First-principles data

Cd₄Te₃S (space group Pm3̄m, cubic) by PET-OMat-S (machine-learned potential) (remark: doubtful: the cell and its end members may not have kept one structure) → enthalpy of mixing ΔH_mix from the Fm3̄m end members CdTe and CdS 61.52 meV/atom
Cd₂TeS (space group P4/mmm, tetragonal) by r2SCAN+D4 (remark: doubtful: it includes the strain energy of another functional's geometry) → enthalpy of mixing ΔH_mix from the Fm3̄m end members CdTe and CdS 99.50 meV/atom